Simulation summary

- SrCoSb2 (space group P21/m): r²SCAN+rVV10 mean Bader basin volume V_Bader of Sr 19.4 Å^3, mean Bader basin volume V_Bader of Co 15.5 Å^3, mean Bader basin volume V_Bader of Sb 34.1 Å^3
- Pd6Zn5As (space group Immm): r2SCAN mean Bader basin volume V_Bader of Pd 16.6 Å^3, mean Bader basin volume V_Bader of Zn 11.3 Å^3, mean Bader basin volume V_Bader of As 15.3 Å^3
- VW3B4 (space group Pmm2): r2SCAN mean Bader basin volume V_Bader of V 8.6 Å^3, mean Bader basin volume V_Bader of W 13.0 Å^3, mean Bader basin volume V_Bader of B 8.2 Å^3
- La4IrPd2 (space group C2/m): r2SCAN mean Bader basin volume V_Bader of La 27.6 Å^3, mean Bader basin volume V_Bader of Ir 33.7 Å^3, mean Bader basin volume V_Bader of Pd 28.5 Å^3
- ordered Ba2.5Sr1.5Ni (space group Ibam): r2SCAN mean Bader basin volume V_Bader of Ba 52.1 Å^3, mean Bader basin volume V_Bader of Sr 50.6 Å^3, mean Bader basin volume V_Bader of Ni 41.5 Å^3
- PuTeO5 (space group Pbcm): r²SCAN+rVV10 mean Bader basin volume V_Bader of Pu 14.1 Å^3, mean Bader basin volume V_Bader of Te 18.0 Å^3, mean Bader basin volume V_Bader of O 14.4 Å^3
- Sr21Co14O43 (space group P-1): r²SCAN+U mean Bader basin volume V_Bader of Sr 16.1 Å^3, mean Bader basin volume V_Bader of Co 8.7 Å^3, mean Bader basin volume V_Bader of O 13.8 Å^3
- C20H12F6O4 (space group P-1): r²SCAN+rVV10 mean Bader basin volume V_Bader of C 8.9 Å^3, mean Bader basin volume V_Bader of H 5.6 Å^3, mean Bader basin volume V_Bader of O 15.1 Å^3, mean Bader basin volume V_Bader of F 15.5 Å^3
- C8H20Br2N2 (space group P21/c): r²SCAN+rVV10 mean Bader basin volume V_Bader of C 8.5 Å^3, mean Bader basin volume V_Bader of H 5.5 Å^3, mean Bader basin volume V_Bader of N 7.2 Å^3, mean Bader basin volume V_Bader of Br 39.5 Å^3
- PrOs2B2 (space group Fddd): r2SCAN mean Bader basin volume V_Bader of Pr 19.1 Å^3, mean Bader basin volume V_Bader of Os 19.3 Å^3, mean Bader basin volume V_Bader of B 9.2 Å^3
- RhPd2Bi4 (space group C2/m): r2SCAN mean Bader basin volume V_Bader of Rh 19.2 Å^3, mean Bader basin volume V_Bader of Pd 20.5 Å^3, mean Bader basin volume V_Bader of Bi 26.9 Å^3
- half-Heusler LiZnAs (space group F-43m): r2SCAN mean Bader basin volume V_Bader of Li 3.5 Å^3, mean Bader basin volume V_Bader of Zn 16.6 Å^3, mean Bader basin volume V_Bader of As 31.4 Å^3
- Ta5V5Ga6 (space group Pm): r2SCAN mean Bader basin volume V_Bader of Ta 17.1 Å^3, mean Bader basin volume V_Bader of V 11.4 Å^3, mean Bader basin volume V_Bader of Ga 16.8 Å^3
- Pb2BiAlS5 (space group Cmc21): r2SCAN mean Bader basin volume V_Bader of Pb 24.3 Å^3, mean Bader basin volume V_Bader of Bi 21.9 Å^3, mean Bader basin volume V_Bader of Al 5.3 Å^3, mean Bader basin volume V_Bader of S 29.0 Å^3
- Sr2MgGe2O7 melilite: r2SCAN mean Bader basin volume V_Bader of Sr 17.5 Å^3, mean Bader basin volume V_Bader of Mg 5.0 Å^3, mean Bader basin volume V_Bader of Ge 8.3 Å^3, mean Bader basin volume V_Bader of O 17.3 Å^3
- Sc4AuGa3 (space group Pmm2): r2SCAN mean Bader basin volume V_Bader of Sc 12.4 Å^3, mean Bader basin volume V_Bader of Au 30.1 Å^3, mean Bader basin volume V_Bader of Ga 26.2 Å^3
- Y2Cu3AgAl4 (space group P-4m2): r2SCAN mean Bader basin volume V_Bader of Y 16.3 Å^3, mean Bader basin volume V_Bader of Cu 24.2 Å^3, mean Bader basin volume V_Bader of Ag 25.4 Å^3, mean Bader basin volume V_Bader of Al 11.6 Å^3
- Sc2Pt4InSi (space group Amm2): r2SCAN mean Bader basin volume V_Bader of Sc 10.3 Å^3, mean Bader basin volume V_Bader of Pt 22.2 Å^3, mean Bader basin volume V_Bader of In 16.3 Å^3, mean Bader basin volume V_Bader of Si 11.3 Å^3
- PbUHfS6 (space group P-31c): r²SCAN+rVV10 mean Bader basin volume V_Bader of Pb 24.4 Å^3, mean Bader basin volume V_Bader of U 17.3 Å^3, mean Bader basin volume V_Bader of Hf 12.3 Å^3, mean Bader basin volume V_Bader of S 29.1 Å^3
- Zn2Ga4Al5 (space group P-1): r2SCAN mean Bader basin volume V_Bader of Zn 17.5 Å^3, mean Bader basin volume V_Bader of Ga 19.8 Å^3, mean Bader basin volume V_Bader of Al 14.0 Å^3
- ReHCl6 (space group P-1): r²SCAN+rVV10 mean Bader basin volume V_Bader of Re 12.5 Å^3, mean Bader basin volume V_Bader of H 2.5 Å^3, mean Bader basin volume V_Bader of Cl 27.3 Å^3
- CsRbP3 (space group Fmmm): r²SCAN+rVV10 mean Bader basin volume V_Bader of Cs 41.0 Å^3, mean Bader basin volume V_Bader of Rb 28.3 Å^3, mean Bader basin volume V_Bader of P 31.4 Å^3
- Yb2GaPO6 (space group I4/m): r2SCAN mean Bader basin volume V_Bader of Yb 13.1 Å^3, mean Bader basin volume V_Bader of Ga 7.1 Å^3, mean Bader basin volume V_Bader of P 3.0 Å^3, mean Bader basin volume V_Bader of O 10.9 Å^3
- Li2Hg2IrO6 (space group C2/m): r2SCAN mean Bader basin volume V_Bader of Li 2.9 Å^3, mean Bader basin volume V_Bader of Hg 21.4 Å^3, mean Bader basin volume V_Bader of Ir 10.9 Å^3, mean Bader basin volume V_Bader of O 13.3 Å^3
- Mn3RuN (space group Pmmm): r2SCAN mean Bader basin volume V_Bader of Mn 10.5 Å^3, mean Bader basin volume V_Bader of Ru 18.2 Å^3, mean Bader basin volume V_Bader of N 9.4 Å^3
- V6AuGa (space group C2/m): r2SCAN mean Bader basin volume V_Bader of V 12.6 Å^3, mean Bader basin volume V_Bader of Au 21.5 Å^3, mean Bader basin volume V_Bader of Ga 15.2 Å^3
- ScAlSe3 (space group Pnma): r²SCAN+rVV10 mean Bader basin volume V_Bader of Sc 10.7 Å^3, mean Bader basin volume V_Bader of Al 6.2 Å^3, mean Bader basin volume V_Bader of Se 36.9 Å^3
- BaCa2WN4 (space group Pmn21): r2SCAN mean Bader basin volume V_Bader of Ba 27.1 Å^3, mean Bader basin volume V_Bader of Ca 13.7 Å^3, mean Bader basin volume V_Bader of W 13.1 Å^3, mean Bader basin volume V_Bader of N 19.9 Å^3
- Cr3O4 (space group I41/amd): r²SCAN+U mean Bader basin volume V_Bader of Cr 8.8 Å^3, mean Bader basin volume V_Bader of O 11.6 Å^3
- CsBiBeTe3 (space group P21/m): r²SCAN+rVV10 mean Bader basin volume V_Bader of Cs 39.3 Å^3, mean Bader basin volume V_Bader of Bi 25.9 Å^3, mean Bader basin volume V_Bader of Be 3.5 Å^3, mean Bader basin volume V_Bader of Te 47.7 Å^3
- La2PtP (space group R-3m): r²SCAN+rVV10 mean Bader basin volume V_Bader of La 22.1 Å^3, mean Bader basin volume V_Bader of Pt 32.8 Å^3, mean Bader basin volume V_Bader of P 31.5 Å^3
- Cu2ZnIn (space group P4/mmm): r2SCAN mean Bader basin volume V_Bader of Cu 13.6 Å^3, mean Bader basin volume V_Bader of Zn 12.5 Å^3, mean Bader basin volume V_Bader of In 18.3 Å^3